{"compound": "YPd5Al2(100)", "space_group": "I4/mmm", "system": "10.2 Å thick", "method": "WC", "remark": "doubtful: it includes the strain energy of another functional's geometry", "surface energy [J/m²]": 1.72}
{"compound": "SrLa4", "space_group": "I4/mmm", "system": "(101) surface, 11.0 Å film", "method": "r2SCAN+D3(BJ)+SOC", "remark": "doubtful: it includes the strain energy of another functional's geometry", "surface energy [J/m²]": 0.84}
{"compound": "ordered RuGe0.5Sn0.5(110)", "space_group": "P4/mmm", "system": "6.5 Å thick", "method": "optB88-vdW", "surface energy [J/m²]": 1.16}
{"compound": "BaRuP(100)", "space_group": "P4/nmm", "system": "6.0 Å thick", "method": "LDA", "remark": "doubtful: it includes the strain energy of another functional's geometry", "surface energy [J/m²]": 1.09}
{"compound": "SrBi2O6(11-20)", "space_group": "P-31m", "system": "8.4 Å thick", "method": "PET-MAD-S 1.6+D3(BJ) (machine-learned potential)", "surface energy [J/m²]": 1.24}
{"compound": "RbLi2SbBr6(10-10)", "space_group": "R-3", "system": "7.9 Å thick", "method": "r2SCAN", "remark": "doubtful: it includes the strain energy of another functional's geometry", "surface energy [J/m²]": 0.17}
{"compound": "MgScPd4Sn2", "space_group": "R-3m", "system": "(11-20) surface, 6.8 Å film", "method": "r2SCAN+SOC", "remark": "doubtful: it includes the strain energy of another functional's geometry", "surface energy [J/m²]": 1.09}
{"compound": "Ca2ZrO4(010)", "space_group": "Pbam", "system": "19.6 Å thick", "method": "WC", "remark": "doubtful: it includes the strain energy of another functional's geometry", "surface energy [J/m²]": 1.28}
{"compound": "TiVSn(001)", "space_group": "I4/mmm", "system": "7.1 Å thick", "method": "HSE12s", "remark": "doubtful: it includes the strain energy of another functional's geometry", "surface energy [J/m²]": 0.93}
{"compound": "LaZnAsN(11-20)", "space_group": "P63mc", "system": "10.0 Å thick", "method": "LDA", "remark": "doubtful: it includes the strain energy of another functional's geometry", "surface energy [J/m²]": 0.88}
{"compound": "Ni2AgSn(100)", "space_group": "Ama2", "system": "8.8 Å thick", "method": "PBEsol", "surface energy [J/m²]": 1.11}
{"compound": "HfPdAs", "space_group": "P-62m", "system": "(10-10) surface, 17.2 Å film", "method": "rev-vdW-DF2", "remark": "doubtful: it includes the strain energy of another functional's geometry", "surface energy [J/m²]": 1.72}
{"compound": "Ti2MoGe6", "space_group": "C222", "system": "(001) surface, 13.4 Å film", "method": "HSE06", "remark": "doubtful: it includes the strain energy of another functional's geometry", "surface energy [J/m²]": 1.73}
{"compound": "Ca3PdIn3Ge2(10-10)", "space_group": "P-62m", "system": "6.3 Å thick", "method": "PET-OMat-S (machine-learned potential)", "surface energy [J/m²]": 0.82}
{"compound": "LiCdPSe4(100)", "space_group": "I-4", "system": "15.4 Å thick", "method": "r2SCAN", "surface energy [J/m²]": 0.25}
{"compound": "Ta4Mo", "space_group": "R-3m", "system": "(0001) surface, 14.1 Å film", "method": "WC", "remark": "doubtful: it includes the strain energy of another functional's geometry", "surface energy [J/m²]": 3.44}